Computed values

Q: What does CHGNet 0.3.0 (machine-learned potential) give for MnSc2FeO6 [R-3] (remark: not the ground state)?
A: The V/N is 11.4 Å³ per atom.

Task: estimate the PBEsol result for MnFe6Ga [P-6m2] (remark: doubtful).
Answer: V/N 10.8 Å³ per atom

Q: What does HSE06 give for Sr4Ag3AuBi4 [P-43m]?
A: The V/N is 30.6 Å³ per atom.

Task: estimate the PBEsol result for Mg2Cd2TeSe3 [C2].
Answer: V/N 28.6 Å³ per atom

Task: estimate the PBEsol result for InGaAl4As6 [Cm].
Answer: V/N 23.7 Å³ per atom

Q: What does PET-MAD-S 1.6 (machine-learned potential) give for Nb2RuSi2 [P4/mbm]?
A: The V/N is 14.9 Å³ per atom.

Q: What does PBEsol give for Cu6V2S4Te3Se [Cm]?
A: The V/N is 21.1 Å³ per atom.

Task: estimate the r2SCAN result for Be2Cu4SnGeS8 [C2].
Answer: V/N 17.8 Å³ per atom